Calculated properties

1. CaLiScIn (F-43m): DFT-PBEsol (remark: without LO-TO splitting) top zone-centre optical mode 281 cm^-1
2. HfSiO₄ (P2₁/m, no. 11): DFT-r2SCAN bulk modulus B 156 GPa
3. SnGe2STe2 (P3m1), at 4 GPa: rSCAN calculated smallest direct gap 0.386 eV
4. K2TeBr4 (I4/mmm): DFT-r2SCAN calculated smallest direct gap 2.060 eV
5. Ti₃Mo₃IrAl (R3, no. 146): DFT-PBEsol V/N 15.1 Å3/atom
6. GaAlO₃ (R3m, no. 160), at a pressure of 0.5 GPa: rev-vdW-DF2 volumetric strain -0.782 %
7. FeRuRhGe (F-43m): HISS total magnetic moment per atom 1.25 μB/atom
8. TaRh (P4/mmm): DFT-HSE06 (remark: doubtful: it includes the strain energy of another functional's geometry) ΔEf -0.62 eV/atom
9. NbSi (Pnma, no. 62): DFT-r2SCAN min. optical phonon freq. at Γ (imag. as negative) 129.2 cm^-1
10. V₄AlSnC₂ (P6̄m2, no. 187): r2SCAN+SOC ΔEf -0.49 eV/atom
11. VTa₂B₂ (P4/mbm, no. 127): PET-OMAD-S (machine-learned potential) (remark: without LO-TO splitting) top zone-centre optical mode 653 cm^-1
12. SrCaS₂ (R3̄m, no. 166): DFT-r2SCAN hole eff. mass (directional harmonic avg.) 0.542 mₑ, G_VRH 38.39 GPa, modulus of elasticity (Hill average) 93.91 GPa, c11 104.4 GPa, c12 29.09 GPa
13. HfNbV₄ (F4̄3m, no. 216): DFT-HSE06 min. optical phonon freq. at Γ (imag. as negative) 95.20 cm^-1
14. CsAuPbTe2 (Cmme): vdW-DF3-opt2 ΔEf -0.48 eV/atom
15. Al₂S₂Se (I4₁md, no. 109): revM06 V/N 23.9 Å3/atom
16. wurtzite ZnS (P6₃mc, no. 186), +1.5% [11̄00] uniaxial strain: LAK calculated band gap 3.22 eV; vs experimental value: unstrained ZnS (2H, P63mc): band gap 3.91 eV (2 K, gap at Gamma)
17. Au₃CuAg₂ (C2/m, no. 12), uniaxial strain ∥ [010]: +3%, transverse dimensions constant: PET-MAD-S 1.6 (machine-learned potential) min. optical phonon freq. at Γ (imag. as negative) 55.53 cm^-1
18. Na2HgSiSeTe3 (Cm): DFT-r2SCAN bulk modulus B 22 GPa
19. Ga₅N₃As₂ (R3m, no. 160), (101̄0)-plane biaxial strain: +2%: DFT-r2SCAN (remark: without LO-TO splitting) top zone-centre optical mode 621 cm^-1
20. InGa₄P₂As₃ (R3m, no. 160), (0001)-plane biaxial strain: -2.4%: r2SCAN+rVV10+SOC V/N 21.8 Å3/atom
21. PtRu3 (Pm-3m): PET-OMat-S (machine-learned potential) (remark: without LO-TO splitting) top zone-centre optical mode 172 cm^-1
22. B₄NAs₃ (Pmm2, no. 25): GFN1-xTB (tight binding) min. optical phonon freq. at Γ (imag. as negative) -195.4 cm^-1
23. V₂MoIr (P4/mmm, no. 123): DFT-PBEsol ΔEf -0.32 eV/atom
24. HfSi5C6 (R3): PET-OMAD-S (machine-learned potential) V/N 11.1 Å3/atom
25. Zn₄O₃S (I4̄2m, no. 121): CHGNet 0.3.0 (machine-learned potential) V/N 14.2 Å3/atom
26. ScZrSi₂Sb₂ (P4mm, no. 99): r2SCAN+SOC V/N 20.5 Å3/atom
27. LaY₃TeSe₃At₄ (Cm, no. 8): PET-MAD-S 1.6+D3(BJ) (machine-learned potential) bulk modulus B 22 GPa
28. KPbIrH6 (P3m1): PET-OMat-S (machine-learned potential) (remark: doubtful: it relaxed to a cell whose proportions differ from the given one's by over 8%) min. optical phonon freq. at Γ (imag. as negative) 75.15 cm^-1
29. LaMoN₂ (P4/mmm, no. 123): DFT (LDA) V/N 13.7 Å3/atom
30. Mg₂La₂CuAgP₄ (Cm, no. 8): DFT-PBEsol (remark: doubtful) average electron effective mass 0.46 mₑ
31. beta-RbCuC₂: DFT-PBEsol min. optical phonon freq. at Γ (imag. as negative) 39.89 cm^-1, average ε∞ 3.810, n_avg (long-wavelength limit, mean over directions) 1.952, linear birefringence (e-ray index minus o-ray index) 0.777
32. K₂RbBiF₆ (R3, no. 146), (112̄0)-plane biaxial strain: +3%: DFT-PBEsol strain energy 3.639 meV/atom, mean in-plane stress σ∥ (positive = tensile) 0.909 GPa